DFT (PBE) gives AuCuIn₄ in #97 a density of 9.167 g/cm^3, an average nearest-neighbor distance ⟨dNN⟩ of 2.880 Å, an a-axis length of 6.867 Å, a c-axis length of 5.529 Å and a mean distance between the gold site and the 10 closest atoms of 2.903 Å.

DFT (PBEsol) predicts that LuGa₂AlO₆ in #146 has a density of 7.083 g/cm^3, an average nearest-neighbor distance ⟨dNN⟩ of 1.941 Å, an a-axis length of 5.091 Å and a c-axis length of 13.70 Å.

r2SCAN+rVV10 gives ReCu2Cl6 in R-3 (remark: not the ground state) a density of 4.581 g/cm^3, an average nearest-neighbor distance ⟨dNN⟩ of 2.240 Å, an a-axis length of 6.195 Å, a c-axis length of 17.21 Å and a mean distance between the copper site and the 3 closest atoms of 2.224 Å.

DFT (PBE) predicts that GeZr2O6 in C2 has a density of 3.034 g/cm^3, an average nearest-neighbor distance ⟨dNN⟩ of 1.850 Å, an a-axis length of 9.872 Å, a lattice parameter b of 6.100 Å, a c-axis length of 6.390 Å and a cell angle beta (conventional cell) of 92.80 °.

DFT (PBE) predicts that Pb₂MgSe₃ in #164 has a density of 6.936 g/cm^3, an average nearest-neighbor distance ⟨dNN⟩ of 2.952 Å, an a-axis length of 4.219 Å, a c-axis length of 10.49 Å and a mean distance between the magnesium site and the 6 closest atoms of 2.835 Å.

PBE+D3(BJ) gives AuPAsBr in #160 a density of 6.600 g/cm^3, an average nearest-neighbor distance ⟨dNN⟩ of 2.474 Å, an a-axis length of 3.536 Å, a c-axis length of 26.69 Å and a mean distance between the phosphorus site and the 3 closest atoms of 2.409 Å.

DFT (PBE) predicts that Hf₃SiGe₂O₁₂ in #3 has a density of 4.195 g/cm^3, an average nearest-neighbor distance ⟨dNN⟩ of 1.775 Å, an a-axis length of 5.743 Å, a lattice parameter b of 6.255 Å, a c-axis length of 9.936 Å and a cell angle beta (conventional cell) of 92.54 °.

DFT-LDA predicts that Mg₆S₂Se₃Te in #156 has a density of 3.163 g/cm^3, an average nearest-neighbor distance ⟨dNN⟩ of 2.501 Å, an a-axis length of 4.163 Å, a c-axis length of 20.09 Å and a mean distance between the magnesium site and the 4 closest atoms of 2.541 Å.

DFT (PBE) gives murdochite-type Ni₆MnO₈ (-0.5% uniaxial deformation along [110]) (remark: not the ground state) a density of 6.019 g/cm^3, an average nearest-neighbor distance ⟨dNN⟩ of 2.011 Å, a d_min(Ni–first shell) of 2.094 Å, a distance from Ni to its farthest first-shell neighbor of 2.111 Å and a mean transverse normal strain of 0.171 %.

rVV10 gives Sn₄S₂TeSe in #6 a density of 5.339 g/cm^3, an average nearest-neighbor distance ⟨dNN⟩ of 2.751 Å, an a-axis length of 4.699 Å, a lattice parameter b of 4.223 Å, a c-axis length of 11.69 Å and a cell angle beta (conventional cell) of 90.35 °.

r2SCAN meta-GGA gives BTaC₂ in #156 a density of 8.597 g/cm^3, an average nearest-neighbor distance ⟨dNN⟩ of 1.859 Å, an a-axis length of 3.061 Å, a c-axis length of 10.27 Å and a mean distance between the tantalum site and the 4 closest atoms of 2.036 Å.

DFT (PBE) predicts that Y2InGa5 in I4/mmm has a density of 6.453 g/cm^3, an average nearest-neighbor distance ⟨dNN⟩ of 3.065 Å, an a-axis length of 6.214 Å, a c-axis length of 8.547 Å and a mean distance between the gallium site and the 12 closest atoms of 3.079 Å.

DFT (PBE) predicts that tausonite (SrTiO₃) (biaxial ε∥ = -3%, (001) plane) has a density of 5.182 g/cm^3, an average nearest-neighbor distance ⟨dNN⟩ of 2.090 Å, a d_min(Ti–first shell) of 1.911 Å, a distance from Ti to its farthest first-shell neighbor of 2.011 Å and an out-of-plane strain ε⊥ for the (001) orientation of 2.066 %. Experiment gives unstrained SrTiO3 (Pm-3m) a density of 5.1 g/cm³ (synthetic, specific gravity).

DFT (PBE) gives TlNbC₂ in #186 a density of 8.079 g/cm^3, an average nearest-neighbor distance ⟨dNN⟩ of 2.085 Å, an a-axis length of 3.606 Å, a c-axis length of 11.73 Å and a mean distance between the thallium site and the 4 closest atoms of 2.340 Å.

DFT (PBEsol) predicts that CoRhAl in #156 has a density of 8.277 g/cm^3, an average nearest-neighbor distance ⟨dNN⟩ of 2.502 Å, an a-axis length of 2.697 Å, a c-axis length of 6.015 Å and a mean distance between the rhodium site and the 12 closest atoms of 2.635 Å.

DFT (PBEsol) gives B2 TiZn in Pm-3m (+1.6% biaxial strain in the (001) plane) a density of 6.255 g/cm^3, an average nearest-neighbor distance ⟨dNN⟩ of 2.694 Å, a d_min(Zn–first shell) of 2.694 Å and a distance from Zn to its farthest first-shell neighbor of 2.694 Å.

DFT (PBEsol) predicts that Pd₅TlSe in #123 has a density of 11.80 g/cm^3, an average nearest-neighbor distance ⟨dNN⟩ of 2.611 Å, an a-axis length of 4.023 Å, a c-axis length of 7.091 Å and a mean distance between the thallium site and the 12 closest atoms of 2.854 Å.

DFT (PBE) predicts that MgCdGe₂O₆ in #146 has a density of 5.739 g/cm^3, an average nearest-neighbor distance ⟨dNN⟩ of 1.953 Å, an a-axis length of 5.117 Å, a c-axis length of 14.47 Å and a mean distance between the germanium site and the 6 closest atoms of 1.941 Å.

PBE+D3(BJ) gives SbVS₄ in #187 (AFM, alternating (101̄0) planes) a density of 4.410 g/cm^3 and an average nearest-neighbor distance ⟨dNN⟩ of 2.501 Å.

DFT (PBEsol) gives TiSiC2 in P3m1 (P3m1 order with 25% unlike pairs) a density of 3.586 g/cm^3, an average nearest-neighbor distance ⟨dNN⟩ of 1.932 Å, an a-axis length of 3.187 Å and a c-axis length of 21.05 Å.

DFT (PBEsol) predicts that wurtzite ZnO in P63mc has a density of 5.697 g/cm^3, an average nearest-neighbor distance ⟨dNN⟩ of 1.973 Å, an a-axis length of 3.238 Å, a c-axis length of 5.226 Å and a mean distance between the oxygen site and the 4 closest atoms of 1.975 Å. Measurements on it find a density of 5.66 g/cm³ (hexagonal) and a = 3.249, c = 5.205 Å (hexagonal).

r2SCAN meta-GGA gives Cd₃Se₂Te in #164 a density of 6.978 g/cm^3, an average nearest-neighbor distance ⟨dNN⟩ of 2.887 Å, an a-axis length of 4.103 Å, a c-axis length of 10.16 Å and a mean distance between the cadmium site and the 6 closest atoms of 2.914 Å.

PBE+D3(BJ) gives zinc blende ZnS a density of 4.162 g/cm^3, an average nearest-neighbor distance ⟨dNN⟩ of 2.329 Å, an a-axis length of 5.377 Å and a shortest interatomic distance involving Zn of 2.329 Å. When ZnS (F-43m) is measured, the density is 4.08 g/cm³ (cubic) and a = 5.436 Å (β (zincblende)).

DFT (PBEsol) gives In₂AlGaAs₄ in #156 a density of 5.104 g/cm^3, an average nearest-neighbor distance ⟨dNN⟩ of 2.504 Å, an a-axis length of 4.146 Å, a c-axis length of 13.68 Å and a mean distance between the arsenic site and the 4 closest atoms of 2.549 Å.

DFT (PBEsol) predicts that Pb₂ZrHfO₆ in #99 has a density of 9.113 g/cm^3, an average nearest-neighbor distance ⟨dNN⟩ of 2.130 Å, an a-axis length of 5.811 Å, a c-axis length of 4.210 Å and a shortest interatomic distance involving Pb of 2.561 Å.

DFT (PBE) gives VNbC2 in P-6m2 a density of 5.795 g/cm^3, an average nearest-neighbor distance ⟨dNN⟩ of 2.081 Å, an a-axis length of 3.604 Å, a c-axis length of 4.276 Å and a mean distance between the niobium site and the 5 closest atoms of 2.104 Å.

DFT (PBE) predicts that AuScO₃ in #15 has a density of 7.210 g/cm^3, an average nearest-neighbor distance ⟨dNN⟩ of 2.034 Å, an a-axis length of 3.979 Å, a lattice parameter b of 10.70 Å, a c-axis length of 6.536 Å and a cell angle beta (conventional cell) of 106.3 °.

DFT (PBE) gives KSbP2 in Fd-3m a density of 1.960 g/cm^3, an average nearest-neighbor distance ⟨dNN⟩ of 3.052 Å, an a-axis length of 11.47 Å and a mean distance between the potassium site and the 20 closest atoms of 4.841 Å.

DFT (PBEsol) predicts that CoRhAl₂ in #123 has a density of 7.325 g/cm^3, an average nearest-neighbor distance ⟨dNN⟩ of 2.493 Å, an a-axis length of 2.910 Å, a c-axis length of 5.777 Å and a mean distance between the rhodium site and the 14 closest atoms of 2.706 Å.

DFT (PBEsol) predicts that β′-AuZn has a density of 14.21 g/cm^3, an average nearest-neighbor distance ⟨dNN⟩ of 2.710 Å, an a-axis length of 3.130 Å and a mean distance between the gold site and the 8 closest atoms of 2.710 Å. Measurements on it find a = 3.152 Å (CsCl type (B2)).

rVV10 predicts that MgSnO₂ in #99 has a density of 4.012 g/cm^3, an average nearest-neighbor distance ⟨dNN⟩ of 2.071 Å, an a-axis length of 3.900 Å, a c-axis length of 4.762 Å and a mean distance between the magnesium site and the 4 closest atoms of 2.013 Å.

DFT (PBEsol) predicts that Ti₃VNi₂Al₆ in #10 has a density of 4.634 g/cm^3, an average nearest-neighbor distance ⟨dNN⟩ of 2.543 Å, an a-axis length of 7.125 Å, a lattice parameter b of 2.856 Å, a c-axis length of 8.857 Å and a cell angle beta (conventional cell) of 109.6 °.